DFT results

At the mBEEF level, the (11-20) facet of AlBiS<sub>2</sub> in R-3m (10.5 Å film) shows an electron affinity of 4.7 eV.